* bare W(110), band of the C-C stretch of CH bonded to two C and Ru (the lower in wavenumber of 2 such; one mode per cell) at the reacting site after the step RuCp2 → Ru(C5H5)* + C5H5*, 1.1 nm² cell: r²SCAN+rVV10 (remark: the product may have lower forms) average interatomic distance in the bonds that stretch 1.423 Å, axial component of the bond's Cartesian interatomic force constant 28.0 eV/Å²